We ran HSE06 on the complex formed by the O self-interstitial and Al-site Ga (O_i–Ga_Al) in sapphire (Al2O3) (-1 charge state, S = 1/2, symmetry close to C1) (remark: this charge is never the stable one) and found that its sum of Al atomic spin populations is -0.02 electrons, its sum of Ga atomic spin populations is 0.00 electrons and its sum of O atomic spin populations is 1.02 electrons.

When the complex formed by Al-site Mg and Al-site Ca (Mg_Al–Ca_Al) in wurtzite AlN (q = +1, S = 3/2, approximate Cs symmetry) is calculated with r2SCAN on HSE06 geometries (remark: a state with opposed spins is lower; the ground state is unsure), the sum of Al atomic spin populations is -0.01 electrons, the sum of Ca atomic spin populations is 0.13 electrons, the sum of Mg atomic spin populations is 0.01 electrons and the sum of N atomic spin populations is 2.87 electrons.

We ran r2SCAN on HSE06 geometries on the complex formed by Hf-site Ti and Si-site Al (Ti_Hf–Al_Si) in zircon-type HfSiO4 (net charge +1, spin quantum number 1, approx. C1 local symmetry) and found that its sum of Al atomic spin populations is -0.01 electrons, its sum of Hf atomic spin populations is -0.03 electrons, its sum of O atomic spin populations is 2.08 electrons, its sum of Si atomic spin populations is -0.01 electrons and its sum of Ti atomic spin populations is -0.03 electrons.